First-principles data

| formula | space group | case | theory | remark | result |
|---|---|---|---|---|---|
| FeCoScGe2 | I-4m2 | - | SevenNet-l3i5 (machine-learned potential) | - | volume 15 Å³ per atom |
| Co4Y2Si3P | P4mm | Al_Co (next to 4 Si), sublattice concentration 1/16 | DFT-r2SCAN | - | density of states within about 0.4 eV of the Fermi level 0.495 states/eV per atom; spin polarisation near the Fermi level 14.60 %; net spin moment of the cell 8.039 μB; largest spin moment on one atom 0.772 μB |
| CuNiSrSi (11-20) | R3m | 10.1 Å slab | DFT (LDA) | doubtful: it includes the strain energy of another functional's geometry | surface energy 1.4 J/m² |
| Cu3AgSr2Sb4 | P-4m2 | v_Cu^0 (4-fold site), simulation box of 30 atoms | TM | - | density of states within about 0.4 eV of the Fermi level 0.361 states/eV per atom |
| ZnBa2O3 | C2/c | Pd_Zn, sublattice concentration 1/4 | MACE-MPA-0+D3(BJ) (machine-learned potential) | - | substitution energy 2.8 eV |
| Ni2SiO4 (nickel orthosilicate) | Fd-3m | Nb_Si, sublattice concentration 1/4 | DFT-PBEsol | - | calculated widest gap near the Fermi level 0.713 eV; calculated gap between filled and empty levels 0.000 eV |
| ZnCdMg2S4 | I-42m | Cu_Cd, sublattice concentration 1/4 | DFT-r2SCAN | - | lattice constant a 5.674 Å; lattice constant c 10.94 Å; mean distance from the doped site to its 4 nearest neighbours 2.335 Å; change in volume per atom -2.039 % |
| Hg2CdMgTe4 (11-20) | R3m | 11.5 Å slab | HSE12 | - | electron affinity 3.9 eV |